According to HSE06 ΔSCF on r2SCAN+rVV10 geometries, a Cl atom (bonded to Ge; accepting an H bond from O; one of 3 alike) of intact adsorbed GeCl4 on OH-terminated amorphous HfO2 (6.7 OH nm⁻²) (adsorbed at an areal density of 0.84/nm²) (remark: not checked against measurements; one small patch, and a learned potential made the glass; at best metastable, as a reacted form is lower) has a Cl 2p3/2 XPS chemical shift referenced to the Cl atom bonded to Ge in the free GeCl4 molecule of -3.50 eV.

According to r2SCAN ΔSCF on r2SCAN+rVV10 geometries, a Cl atom (bonded to Al of the surface) of reacted Cl2 (split into Cl (on Al) and Cl (on N)) on bare AlN(10-10) (coverage 1.08 per nm²) (remark: not checked against measurements; other products may be lower) has a Cl 2p3/2 binding energy shift relative to Cl bonded to Cl in gas-phase Cl2 of -4.43 eV, an initial-state (IS) contribution to the Cl 2p3/2 core-electron binding energy (CEBE) shift from Cl bound to another Cl atom in gaseous Cl2 of -2.79 eV and a screening contribution to the Cl 2p3/2 binding energy shift vs. Cl bonded to Cl in gaseous Cl2 of -1.64 eV.